First-principles data

| Crystal | Space group | System | Method | Remark | Computed band gap [eV] |
|---|---|---|---|---|---|
| InSn2Te3 | P-3m1 | - | HSE06 | - | 0.00 |
| Sn2Ge3SeTe4(010) surface | Imm2 | 12.0 Å film | PBEsol | doubtful: the gap is so narrow that the bands may be crossed or inverted | 0.10 |
| Mo3WPt8 | C2/m | - | TM | - | 0.00 |
| VHfTaO6(100) surface | P4_2nm | 9.5 Å film | HSE06 | - | 2.53 |
| SrBiO2Br | P21/m | - | TASK | - | 5.05 |
| Pd2B | Pnnm | (001) surface, 7.8 Å film | r²SCAN | - | 0.00 |
| Fe2Co4CGe2 | - | thin film exposing the (101) face, about 12 Å thick ({111} on the underlying cubic axes), with Ir for the outermost Co | r²SCAN | - | 0.00 |
| CoAl3(0001) surface | P6_3/mmc | 3.7 Å film | HSE06 | - | 0.00 |
| MgNi2H3(110) surface | Cmce | 4.0 Å film | r²SCAN | - | 0.00 |
| Ba8AuIn2(110) surface | C2/m | 11.2 Å film | r²SCAN+SOC | - | 0.00 |
| K4Bi3SbS4Se4 | Cm | - | HSE06 | - | 1.63 |
| YCoSb2 | P4/nmm | - | HSEsol | - | 0.00 |
| HfPd5Cu2(100) surface | I4/mmm | 10.0 Å film | N12 | - | 0.00 |
| Zr3RhNi2Ga3(10-10) surface | P-62m | 12.0 Å film | HSE06 | - | 0.00 |
| FeCoNi | Pnma | (001) surface, 7.4 Å film | HSE06 | - | 0.00 |
| Ti5CuAl4(101) surface | P4/mmm | 5.5 Å film | LDA | - | 0.00 |
| Sc2Mn3Ge(10-10) surface | P6_3/mmc | 12.7 Å film | HSE06 | - | 0.00 |
| Hf3TaNi2(110) surface | Fmm2 | 6.6 Å film | BEEF-vdW | - | 0.00 |
| IrRhZnSi(110) surface | F-43m | 6.3 Å film | HSE06 | - | 0.00 |
| RbNaPb2As2(11-20) surface | P3m1 | 10.7 Å film | AM05 | - | 0.39 |
| Y3Ru2Ge4 | C2/m | - | HSE06 | - | 0.00 |
| YCuBC | P4/nmm | (100) surface, 8.9 Å film | HISS | - | 0.00 |
| Fe5PtPd4 | P4/mmm | - | PBEsol | - | 0.00 |
| In2PAs | Pmn2_1 | - | LDA | - | 0.00 |
| K5AuCl4 | C2/m | - | HSE06 | - | 3.94 |
| LaLu2AlO6 | Pmn2_1 | - | r²SCAN | - | 4.19 |
| Ca2LaIr | Pnma | - | HSE12s | - | 0.00 |
| ZrMoN | P4/nmm | (100) surface, 6.4 Å film | r²SCAN+SOC | - | 0.00 |
| tetragonal CsReO4 | I4_1/amd | - | HSE06@PBE | - | 5.94 |
| Ta5Mo | C2/m | - | HSE12 | - | 0.00 |
| Fe2Pd8Au(001) surface | C2/m | 11.8 Å film | HSE06 | - | 0.00 |
| BaSeS | P2_1/m | - | HSE06+D3 | - | 1.95 |